Relaxed structures from a DFT study of Y in place of Hf at the 180° domain wall on (010) in polar orthorhombic (Pca21) Hf0.5Zr0.5O2

They can include metastable forms and reference structures, such as a clean host or a free molecule. Learned potentials proposed many of the starting structures, and made any amorphous part.

The defect with the wall at one place (Hf43O176YZr44, charge -1), relaxed in r2SCAN+rVV10:
264
Lattice="5.1317 5.1459 0 -5.1317 5.1459 0 -0.1282 0.0544 54.5146" pbc="T T T"
O -3.82 6.201 0.003
O 1.311 6.201 0.003
Hf 0.08 2.515 1.175
Zr -2.445 5.226 1.2
Zr 2.687 5.226 1.2
Hf 0.08 7.661 1.175
O -0.731 0.806 2.207
O 1.834 1.903 2.166
O -0.731 5.952 2.207
O 1.834 7.049 2.166
O -0.88 3.426 2.7
O -3.447 4.431 2.749
O 1.685 4.431 2.749
O -0.88 8.572 2.7
Zr -2.581 2.748 3.807
Zr 2.551 2.748 3.807
Hf -0.016 5.029 3.825
Hf -0.016 10.174 3.825
O -1.261 1.414 4.758
O -3.844 6.369 4.753
O 1.288 6.369 4.753
O -1.261 6.561 4.758
O 1.282 3.815 5.148
O -1.267 3.966 5.145
O 3.865 3.966 5.145
O 1.282 8.961 5.147
Hf 0.011 2.442 6.114
Zr -2.554 5.336 6.122
Zr 2.577 5.336 6.122
Hf 0.011 7.588 6.114
O 1.877 1.96 7.047
O 1.877 7.106 7.047
O -0.678 0.717 7.072
O -0.678 5.863 7.072
O -0.7 3.302 7.773
O -3.278 4.524 7.798
O 1.854 4.524 7.798
O -0.7 8.448 7.773
Zr -2.57 2.768 8.771
Zr 2.561 2.767 8.771
Hf -0.005 5.013 8.777
Hf -0.005 10.159 8.777
O -1.266 1.386 9.677
O -3.849 6.4 9.674
O 1.283 6.4 9.675
O -1.266 6.532 9.677
O 1.271 3.832 10.109
O -1.279 3.954 10.106
O 3.852 3.954 10.106
O 1.271 8.978 10.109
Hf 0.001 2.439 11.054
Zr -2.565 5.344 11.063
Zr 2.567 5.344 11.063
Hf 0.001 7.585 11.053
O -0.679 0.716 12.004
O 1.875 1.966 11.978
O -0.681 5.863 12.005
O 1.874 7.111 11.98
O -0.69 3.301 12.713
O -3.268 4.53 12.739
O 1.863 4.529 12.739
O -0.69 8.446 12.713
Zr -2.567 2.765 13.714
Zr 2.566 2.765 13.713
Hf 0 5.019 13.718
Hf -0.001 10.165 13.719
O -1.261 1.397 14.624
O -3.843 6.395 14.624
O 1.29 6.392 14.628
O -1.258 6.542 14.629
O 1.27 3.818 15.037
O -1.281 3.974 15.033
O 3.85 3.971 15.03
O 1.268 8.964 15.037
Hf -0.011 2.457 16.007
Zr -2.573 5.333 16.019
Zr 2.56 5.327 16.021
Hf -0.01 7.6 16.007
O -0.764 0.774 16.995
O 1.788 1.924 16.975
O -0.772 5.928 17.02
O 1.787 7.063 16.979
O -0.737 3.362 17.613
O -3.303 4.488 17.636
O 1.819 4.495 17.649
O -0.743 8.503 17.607
Zr -2.517 2.709 18.649
Zr 2.622 2.706 18.652
Hf 0.038 5.062 18.668
Hf 0.039 10.215 18.655
O -1.127 1.489 19.662
O -3.718 6.284 19.684
O 1.399 6.297 19.718
O -1.145 6.625 19.716
O 1.203 8.812 19.843
O 1.222 3.661 19.869
O -1.326 4.089 19.902
O 3.803 4.107 19.874
Hf -0.075 2.599 21.085
Zr -2.632 5.194 21.081
Zr 2.493 5.168 21.082
Hf -0.052 7.744 21.093
O 3.702 6.356 22.216
O 1.231 1.536 22.259
O -3.807 4.027 22.251
O 1.235 4.126 22.296
O -1.364 6.255 22.312
O 1.148 6.638 22.344
O -1.353 8.781 22.271
O -1.254 3.686 22.351
Zr -2.612 2.593 23.53
Y -0.065 0.062 23.553
Hf -0.058 5.192 23.556
Zr -2.618 7.722 23.581
O 1.144 3.721 24.686
O 3.686 4.002 24.749
O -1.373 4.076 24.734
O 1.221 8.813 24.744
O -1.464 1.461 24.911
O 1.109 6.309 24.902
O -1.403 6.567 24.869
O -3.943 6.415 24.974
Hf -0.143 7.849 25.948
Hf -0.142 2.711 25.955
Zr 2.405 5.048 25.963
Zr -2.72 5.054 25.965
O -1.941 3.266 26.977
O 0.612 4.432 26.986
O -1.945 8.396 26.982
O 0.588 9.596 26.97
O 0.613 1.873 27.646
O 0.64 7.005 27.613
O -1.918 5.837 27.651
O 3.205 5.831 27.652
Hf -0.111 0.171 28.611
Hf -0.108 5.317 28.611
Zr -2.68 7.58 28.606
Zr 2.462 7.578 28.599
O 1.165 3.804 29.582
O -1.382 3.947 29.58
O 3.746 3.947 29.582
O 1.165 8.947 29.571
O -1.404 1.37 29.996
O -3.987 6.371 30.001
O 1.144 6.375 29.991
O -1.402 6.516 29.994
Hf -0.114 2.749 30.897
Zr -2.68 5 30.901
Zr 2.449 5.002 30.903
Hf -0.114 7.897 30.894
O -1.984 3.234 31.874
O 0.571 4.467 31.902
O -1.983 8.381 31.875
O 0.572 9.613 31.9
O 0.558 1.908 32.616
O -1.995 5.798 32.639
O 3.137 5.798 32.641
O 0.56 7.052 32.612
Hf -0.116 0.183 33.562
Hf -0.117 5.329 33.562
Zr -2.683 7.568 33.552
Zr 2.449 7.568 33.553
O 1.164 3.815 34.507
O -1.386 3.932 34.503
O 3.746 3.932 34.503
O 1.164 8.96 34.506
O -1.398 1.363 34.944
O -3.981 6.384 34.941
O 1.151 6.384 34.941
O -1.398 6.509 34.944
Hf -0.112 2.756 35.836
Zr -2.678 4.997 35.842
Zr 2.454 4.997 35.842
Hf -0.112 7.902 35.836
O -1.989 3.234 36.804
O 0.564 4.476 36.829
O -1.989 8.38 36.804
O 0.564 9.622 36.829
O 0.555 1.913 37.551
O -1.999 5.798 37.577
O 3.132 5.798 37.577
O 0.555 7.059 37.551
Hf -0.114 0.187 38.503
Hf -0.114 5.332 38.503
Zr -2.68 7.569 38.494
Zr 2.452 7.569 38.494
O 1.165 3.818 39.437
O -1.385 3.934 39.434
O 3.747 3.934 39.434
O 1.165 8.964 39.437
O -1.392 1.364 39.877
O -3.975 6.388 39.874
O 1.157 6.388 39.874
O -1.393 6.51 39.877
Hf -0.108 2.759 40.775
Zr -2.675 4.999 40.782
Zr 2.457 4.999 40.782
Hf -0.108 7.905 40.775
O -1.985 3.235 41.736
O -1.985 8.381 41.736
O 0.568 4.48 41.76
O 0.568 9.626 41.76
O 0.563 1.914 42.483
O -1.991 5.802 42.508
O 3.141 5.802 42.508
O 0.563 7.06 42.483
Hf -0.106 0.189 43.442
Hf -0.106 5.335 43.442
Zr -2.672 7.572 43.434
Zr 2.46 7.572 43.434
O 1.171 3.819 44.37
O -1.379 3.938 44.368
O 3.753 3.938 44.368
O 1.171 8.965 44.37
O -1.382 1.369 44.807
O -3.965 6.389 44.804
O 1.167 6.388 44.804
O -1.382 6.515 44.807
Hf -0.098 2.76 45.716
Zr -2.665 5.003 45.724
Zr 2.467 5.003 45.724
Hf -0.098 7.906 45.716
O -1.963 3.243 46.676
O 0.591 4.476 46.701
O -1.963 8.389 46.676
O 0.59 9.622 46.701
O 0.582 1.909 47.408
O -1.972 5.812 47.433
O 3.16 5.812 47.433
O 0.582 7.055 47.408
Hf -0.101 0.185 48.38
Hf -0.101 5.331 48.38
Zr -2.668 7.582 48.374
Zr 2.464 7.582 48.374
O 1.172 3.809 49.327
O -1.376 3.955 49.325
O 3.755 3.955 49.325
O 1.172 8.955 49.327
O -1.373 1.396 49.727
O -3.956 6.366 49.723
O 1.176 6.365 49.723
O -1.373 6.542 49.727
Hf -0.076 2.746 50.666
Zr -2.643 5.024 50.684
Zr 2.489 5.024 50.684
Hf -0.076 7.892 50.666
O -1.814 3.316 51.704
O -4.382 4.378 51.749
O 0.749 4.378 51.749
O -1.814 8.462 51.704
O 0.643 1.842 52.286
O -1.921 5.854 52.324
O 3.211 5.854 52.324
O 0.643 6.988 52.286
Hf -0.147 0.119 53.321
Hf -0.148 5.265 53.321
Zr -2.75 7.683 53.302
Zr 2.381 7.683 53.302
O -1.365 1.568 54.483
O 1.165 3.784 54.483
O -1.381 4.041 54.495
O 3.751 4.041 54.495
O -1.365 6.714 54.483
O 1.165 8.929 54.483

The defect with the wall at one place (Hf43O176YZr44, charge -1), relaxed in r2SCAN+rVV10:
264
Lattice="5.1317 5.1459 0 -5.1317 5.1459 0 -0.1282 0.0544 54.5146" pbc="T T T"
O -1.317 3.985 -0.005
O 3.814 3.985 -0.005
O -3.898 6.199 0.01
O 1.234 6.199 0.01
Hf 0.006 2.508 1.179
Zr -2.522 5.223 1.201
Zr 2.609 5.223 1.201
Hf 0.006 7.654 1.179
O 1.763 1.9 2.173
O -0.8 5.938 2.211
O 4.332 5.938 2.211
O 1.763 7.046 2.172
O -0.939 3.407 2.72
O -0.939 8.553 2.72
O -3.505 4.433 2.767
O 1.626 4.433 2.767
Zr -2.654 2.74 3.812
Zr 2.478 2.74 3.813
Hf -0.09 5.019 3.829
Hf -0.09 10.165 3.829
O -1.34 1.402 4.766
O -3.921 6.363 4.762
O 1.21 6.363 4.761
O -1.34 6.548 4.767
O 1.207 3.807 5.16
O -1.341 3.956 5.157
O 3.791 3.956 5.157
O 1.207 8.953 5.159
Hf -0.068 2.432 6.117
Zr -2.633 5.326 6.125
Zr 2.499 5.326 6.125
Hf -0.067 7.578 6.117
O 1.799 1.949 7.054
O -0.755 5.852 7.079
O 4.377 5.852 7.079
O 1.799 7.095 7.054
O -0.776 3.287 7.784
O -3.353 4.515 7.809
O 1.779 4.515 7.809
O -0.776 8.433 7.784
Zr -2.652 2.756 8.774
Zr 2.48 2.756 8.774
Hf -0.087 5 8.78
Hf -0.087 10.145 8.78
O 1.198 1.243 9.679
O -1.352 1.371 9.682
O 1.198 6.389 9.68
O -1.352 6.516 9.682
O 1.189 3.82 10.118
O -1.361 3.94 10.115
O 3.771 3.939 10.116
O 1.189 8.966 10.118
Hf -0.083 2.424 11.053
Zr -2.65 5.331 11.063
Zr 2.483 5.331 11.063
Hf -0.083 7.569 11.053
O 1.798 1.956 11.978
O -0.757 5.843 12.004
O 4.377 5.842 12.003
O 1.799 7.101 11.978
O -0.772 3.278 12.724
O 1.782 4.519 12.749
O -0.77 8.424 12.725
O -3.35 4.52 12.75
Zr -2.662 2.757 13.715
Zr 2.471 2.755 13.714
Hf -0.096 4.996 13.719
Hf -0.095 10.143 13.72
O 1.19 1.244 14.61
O -1.361 1.368 14.609
O 1.189 6.389 14.609
O -1.361 6.512 14.615
O -1.374 3.938 15.047
O 3.757 3.936 15.047
O 1.176 3.819 15.05
O 1.176 8.967 15.054
Hf -0.096 2.422 15.991
Zr -2.66 5.33 16.006
Zr 2.472 5.329 16.001
Hf -0.095 7.567 15.992
O 1.779 1.952 16.915
O -0.771 5.844 16.943
O 4.368 5.836 16.926
O 1.786 7.101 16.909
O -0.793 3.283 17.649
O -3.36 4.523 17.69
O 1.759 4.516 17.676
O -0.785 8.427 17.652
Zr -2.678 2.751 18.653
Zr 2.46 2.756 18.652
Hf -0.106 4.989 18.659
Hf -0.108 10.148 18.656
O -1.375 1.367 19.519
O 1.173 1.244 19.58
O 1.173 6.388 19.55
O -1.38 6.511 19.557
O 1.163 3.793 19.978
O -1.382 3.927 19.986
O 3.737 3.959 19.959
O 1.16 8.955 19.995
Hf -0.123 2.415 20.939
Zr -2.662 5.315 20.95
Zr 2.432 5.332 20.949
Hf -0.129 7.574 20.941
O -0.86 5.869 21.922
O 4.091 6.004 21.932
O 1.591 1.79 22.022
O 1.6 7.014 21.967
O -0.891 8.449 22.515
O -0.717 3.301 22.617
O -3.193 4.389 22.586
O 1.751 4.437 22.584
Zr -2.526 2.665 23.571
Zr 2.552 2.716 23.603
Y -5.082 5.103 23.559
Hf -0.009 5.052 23.578
O -1.187 6.584 24.632
O 1.335 6.29 24.656
O -1.255 1.486 24.795
O -3.737 6.391 24.807
O 1.202 3.726 24.853
O 3.764 4.004 24.91
O -1.304 4.075 24.865
O 1.293 8.79 24.895
Hf -0.024 2.576 26.011
Zr -2.605 5.176 25.996
Zr 2.52 5.223 25.974
Hf -0.069 7.703 25.953
O 1.18 1.556 27.345
O -1.218 3.617 27.308
O -3.776 4.176 27.329
O 1.339 4.156 27.291
O -1.338 6.23 27.253
O 3.765 6.209 27.326
O 1.204 6.7 27.252
O -1.17 8.748 27.343
Zr -2.595 2.591 28.481
Hf -5.146 5.173 28.491
Hf -0.021 5.171 28.467
Zr -2.573 7.758 28.487
O 1.207 3.675 29.674
O -1.342 4.124 29.684
O 3.783 4.132 29.706
O 1.206 8.812 29.693
O 1.063 6.295 29.834
O -1.501 1.504 29.89
O -4.076 6.291 29.896
O -1.484 6.636 29.855
Hf -0.144 2.718 30.904
Zr -2.722 5.068 30.917
Zr 2.401 5.083 30.918
Hf -0.154 7.864 30.907
O -1.928 3.297 31.927
O 0.621 4.435 31.944
O -1.938 8.438 31.922
O 0.626 9.572 31.959
O 0.668 6.998 32.542
O 0.65 1.866 32.565
O -1.898 5.87 32.585
O 3.228 5.862 32.596
Zr -2.675 7.6 33.546
Zr 2.461 7.6 33.545
Hf -0.104 0.184 33.561
Hf -0.105 5.329 33.557
O 1.163 3.813 34.53
O -1.385 3.967 34.527
O 3.746 3.966 34.527
O 1.165 8.956 34.532
O -1.405 1.39 34.942
O -3.987 6.389 34.94
O 1.142 6.389 34.934
O -1.404 6.535 34.937
Hf -0.117 2.766 35.846
Hf -0.118 7.911 35.846
Zr -2.683 5.017 35.851
Zr 2.447 5.019 35.85
O -1.986 3.252 36.824
O 0.568 4.485 36.848
O -1.988 8.398 36.822
O 0.567 9.63 36.849
O 0.554 1.921 37.561
O -1.998 5.817 37.584
O 3.132 5.815 37.586
O 0.556 7.066 37.559
Hf -0.125 0.197 38.511
Hf -0.125 5.343 38.511
Zr -2.691 7.584 38.5
Zr 2.441 7.583 38.501
O -1.397 3.947 39.45
O 3.735 3.947 39.45
O 1.153 3.828 39.453
O 1.153 8.973 39.453
O -1.409 1.377 39.89
O -3.991 6.398 39.887
O 1.141 6.398 39.887
O -1.409 6.523 39.889
Hf -0.125 2.769 40.784
Zr -2.691 5.01 40.789
Zr 2.441 5.01 40.789
Hf -0.125 7.915 40.784
O -2.003 3.246 41.75
O 0.55 4.489 41.776
O -2.003 8.391 41.75
O 0.55 9.634 41.776
O 0.538 1.923 42.497
O -2.016 5.811 42.522
O 3.115 5.811 42.522
O 0.537 7.069 42.497
Hf -0.135 0.196 43.45
Hf -0.135 5.342 43.45
Zr -2.701 7.581 43.441
Zr 2.431 7.581 43.441
O 1.141 3.826 44.384
O -1.408 3.946 44.382
O 3.724 3.946 44.382
O 1.141 8.972 44.384
O -1.415 1.376 44.821
O -3.998 6.396 44.818
O 1.134 6.396 44.818
O -1.416 6.522 44.821
Hf -0.132 2.767 45.723
Zr -2.698 5.009 45.73
Zr 2.433 5.01 45.73
Hf -0.132 7.912 45.723
O -1.999 3.25 46.69
O 0.556 4.48 46.715
O -1.999 8.396 46.69
O 0.556 9.626 46.715
O 0.538 1.914 47.421
O -2.016 5.817 47.446
O 3.116 5.817 47.446
O 0.538 7.06 47.421
Hf -0.149 0.188 48.386
Hf -0.149 5.334 48.386
Zr -2.715 7.586 48.378
Zr 2.417 7.586 48.379
O 1.124 3.811 49.341
O -1.424 3.959 49.339
O 3.708 3.959 49.339
O 1.124 8.957 49.341
O -1.426 1.401 49.739
O -4.008 6.367 49.735
O 1.124 6.366 49.734
O -1.426 6.547 49.739
Hf -0.128 2.748 50.673
Zr -2.695 5.025 50.689
Zr 2.437 5.025 50.689
Hf -0.128 7.894 50.673
O -1.854 3.326 51.725
O -1.854 8.472 51.725
O -4.421 4.368 51.772
O 0.711 4.368 51.772
O 0.581 1.835 52.294
O -1.982 5.861 52.331
O 3.15 5.861 52.331
O 0.581 6.981 52.293
Zr 2.311 2.54 53.303
Hf -0.218 5.26 53.325
Hf 4.914 5.26 53.325
Zr 2.311 7.686 53.304
O -1.444 1.566 54.492
O 1.101 3.781 54.501
O -1.444 6.712 54.493
O 1.101 8.927 54.501

The defect with the wall at one place (Hf43O176YZr44, charge -1), relaxed in r2SCAN+rVV10:
264
Lattice="5.1317 5.1459 0 -5.1317 5.1459 0 -0.1282 0.0544 54.5146" pbc="T T T"
O -1.309 3.987 -0.005
O 3.822 3.987 -0.005
O -3.889 6.201 0.01
O 1.243 6.201 0.01
Hf 0.013 2.511 1.18
Zr -2.515 5.226 1.202
Zr 2.617 5.226 1.202
Hf 0.013 7.657 1.18
O -0.792 0.795 2.211
O 1.772 1.903 2.172
O -0.792 5.941 2.211
O 1.772 7.05 2.172
O -0.933 3.41 2.72
O -0.933 8.555 2.72
O -3.5 4.436 2.767
O 1.632 4.436 2.767
Zr -2.65 2.745 3.814
Zr 2.481 2.745 3.814
Hf -0.085 5.022 3.831
Hf -0.085 10.168 3.831
O -1.336 1.406 4.766
O -3.918 6.368 4.762
O 1.214 6.368 4.761
O -1.336 6.552 4.766
O 1.21 3.811 5.16
O -1.338 3.961 5.157
O 3.793 3.961 5.157
O 1.21 8.957 5.16
Hf -0.066 2.437 6.118
Zr -2.63 5.331 6.126
Zr 2.501 5.331 6.126
Hf -0.065 7.583 6.118
O 1.8 1.955 7.054
O -0.754 5.858 7.079
O 4.378 5.858 7.079
O 1.8 7.101 7.054
O -0.777 3.293 7.784
O -3.354 4.521 7.809
O 1.778 4.521 7.809
O -0.777 8.439 7.784
Zr -2.654 2.763 8.775
Zr 2.478 2.763 8.775
Hf -0.088 5.005 8.781
Hf -0.088 10.151 8.781
O 1.195 1.25 9.68
O -1.354 1.377 9.683
O 1.195 6.396 9.68
O -1.354 6.523 9.683
O 1.186 3.827 10.119
O -1.364 3.946 10.116
O 3.768 3.946 10.116
O 1.186 8.973 10.119
Hf -0.087 2.431 11.055
Zr -2.653 5.338 11.064
Zr 2.479 5.338 11.064
Hf -0.087 7.577 11.055
O 1.795 1.963 11.977
O -0.761 5.85 12.004
O 4.373 5.849 12.003
O 1.794 7.109 11.979
O -0.778 3.285 12.725
O -0.776 8.431 12.727
O -3.356 4.528 12.751
O 1.776 4.527 12.75
Zr -2.671 2.766 13.716
Zr 2.462 2.764 13.716
Hf -0.104 5.003 13.721
Hf -0.104 10.151 13.722
O 1.181 1.254 14.607
O -1.371 1.375 14.608
O 1.179 6.399 14.608
O -1.37 6.519 14.614
O -1.384 3.945 15.049
O 3.748 3.942 15.049
O 1.167 3.831 15.052
O 1.166 8.978 15.056
Hf -0.104 2.43 15.992
Zr -2.671 5.34 16.005
Zr 2.464 5.34 16.001
Hf -0.104 7.575 15.992
O 1.782 1.969 16.903
O -0.775 5.849 16.939
O 4.371 5.837 16.917
O 1.784 7.114 16.902
O -0.8 3.29 17.653
O -3.372 4.538 17.694
O 1.752 4.529 17.681
O -0.79 8.429 17.659
Zr -2.703 2.771 18.653
Zr 2.44 2.768 18.652
Hf -0.124 4.996 18.662
Hf -0.132 10.153 18.661
O 1.151 1.267 19.546
O 1.15 6.41 19.534
O -1.401 6.509 19.548
O 3.723 6.516 19.482
O 1.149 3.828 19.988
O -1.403 3.922 19.993
O 3.718 3.937 19.97
O 1.141 8.991 20.013
Hf -0.131 2.417 20.917
Zr -2.673 5.341 20.937
Zr 2.432 5.352 20.934
Hf -0.131 7.569 20.93
O -0.752 5.801 21.847
O 4.244 5.878 21.779
O 1.704 1.906 21.904
O 1.725 7.106 21.878
O 1.779 4.522 22.646
O -0.866 8.357 22.574
O -0.714 3.228 22.657
O -3.171 4.503 22.653
Zr -2.636 2.746 23.598
Zr 2.468 2.765 23.605
Hf -0.096 5 23.586
Y -0.066 10.185 23.564
O 1.185 6.386 24.539
O -1.341 6.501 24.525
O -1.392 1.425 24.631
O -3.88 6.454 24.627
O 1.176 3.839 24.967
O 3.727 3.893 25.021
O -1.337 3.973 24.961
O 1.247 8.918 24.999
Hf -0.083 2.452 25.896
Zr -2.646 5.322 25.89
Zr 2.474 5.325 25.886
Hf -0.094 7.588 25.866
O 1.64 1.857 26.995
O 4.23 5.95 26.992
O -0.903 5.958 26.974
O 1.645 7 26.959
O -0.768 3.361 27.548
O -3.323 4.469 27.583
O 1.798 4.464 27.574
O -0.735 8.487 27.563
Zr -2.533 2.693 28.504
Hf 0.027 5.066 28.52
Zr -2.516 7.846 28.51
Hf 0.034 10.209 28.522
O -1.235 1.472 29.665
O -3.817 6.291 29.673
O 1.315 6.291 29.657
O -1.231 6.612 29.667
O 1.279 3.662 29.813
O -1.267 4.095 29.823
O 3.865 4.099 29.827
O 1.283 8.802 29.819
Hf -0.043 2.568 30.928
Zr -2.614 5.189 30.933
Zr 2.515 5.194 30.931
Hf -0.045 7.716 30.932
O 1.203 1.544 32.227
O -1.256 3.603 32.236
O -3.84 4.153 32.233
O 1.293 4.154 32.231
O -1.347 6.214 32.231
O 3.783 6.213 32.23
O 1.206 6.689 32.219
O -1.256 8.749 32.237
Zr -2.598 2.588 33.427
Hf -5.164 5.17 33.423
Hf -0.032 5.167 33.421
Zr -2.598 7.734 33.428
O 1.198 3.665 34.617
O -1.353 4.113 34.623
O 3.778 4.114 34.624
O 1.199 8.811 34.617
O -1.495 1.484 34.807
O -4.074 6.288 34.792
O 1.058 6.288 34.787
O -1.495 6.63 34.808
Hf -0.153 2.71 35.846
Hf -0.153 7.856 35.845
Zr -2.73 5.067 35.857
Zr 2.401 5.068 35.857
O -1.938 3.288 36.855
O 0.616 4.426 36.881
O -1.938 8.434 36.855
O 0.617 9.572 36.882
O 0.664 1.85 37.483
O -1.897 5.861 37.52
O 3.235 5.861 37.52
O 0.665 6.995 37.481
Hf -0.103 0.177 38.498
Hf -0.103 5.323 38.497
Zr -2.67 7.593 38.486
Zr 2.462 7.593 38.486
O 1.163 3.805 39.46
O -1.386 3.961 39.457
O 3.746 3.961 39.457
O 1.163 8.95 39.46
O -1.4 1.383 39.869
O -3.983 6.384 39.867
O 1.148 6.384 39.866
O -1.4 6.529 39.869
Hf -0.116 2.76 40.784
Zr -2.682 5.012 40.79
Zr 2.45 5.012 40.79
Hf -0.116 7.906 40.784
O -1.984 3.246 41.754
O 0.57 4.48 41.779
O -1.984 8.392 41.754
O 0.57 9.626 41.779
O 0.564 1.913 42.488
O -1.991 5.813 42.513
O 3.141 5.813 42.513
O 0.564 7.059 42.488
Hf -0.119 0.192 43.448
Hf -0.119 5.337 43.448
Zr -2.686 7.58 43.439
Zr 2.446 7.58 43.439
O 1.155 3.821 44.385
O -1.394 3.946 44.382
O 3.737 3.946 44.382
O 1.155 8.967 44.385
O -1.402 1.375 44.817
O -3.984 6.392 44.815
O 1.148 6.392 44.815
O -1.402 6.521 44.817
Hf -0.119 2.764 45.723
Zr -2.685 5.008 45.73
Zr 2.447 5.008 45.73
Hf -0.119 7.91 45.723
O -1.984 3.248 46.691
O 0.57 4.478 46.715
O -1.984 8.394 46.691
O 0.57 9.624 46.715
O 0.553 1.911 47.419
O -2.001 5.817 47.444
O 3.13 5.817 47.444
O 0.553 7.057 47.419
Hf -0.136 0.187 48.386
Hf -0.136 5.333 48.386
Zr -2.703 7.586 48.379
Zr 2.429 7.586 48.379
O 1.136 3.81 49.341
O -1.413 3.959 49.339
O 3.719 3.959 49.338
O 1.136 8.956 49.341
O -1.414 1.401 49.738
O -3.996 6.366 49.734
O 1.136 6.366 49.734
O -1.414 6.547 49.738
Hf -0.117 2.748 50.673
Zr -2.683 5.026 50.69
Zr 2.448 5.026 50.69
Hf -0.117 7.894 50.673
O -1.844 3.327 51.725
O -1.844 8.473 51.725
O -4.411 4.37 51.771
O 0.721 4.37 51.772
O 0.591 1.835 52.293
O -1.972 5.862 52.331
O 3.16 5.862 52.331
O 0.591 6.981 52.293
Zr 2.32 2.542 53.304
Hf -0.208 5.262 53.325
Hf 4.924 5.262 53.325
Zr 2.32 7.688 53.304
O -1.434 1.568 54.492
O 1.109 3.783 54.501
O -1.434 6.714 54.492
O 1.109 8.929 54.5
